Calculated properties

We ran PBEsol on HSE06 geometries on gallium at the aluminum position next to interstitial hydrogen in wurtzite AlN (P6₃mc) (charge 0, spin 1/2, about Cs symmetry, nucleus: Al with 4 N at 1.88 to 1.90 Å, 3.97 Å from the atom with the most spin) (remark: this charge is never the stable one; the isotropic part lacks core polarization) and found that its ²⁷Al isotropic hyperfine coupling constant is 28.8 MHz and its ²⁷Al anisotropic hyperfine constant b (A∥ = a + 2b) is 2.83 MHz.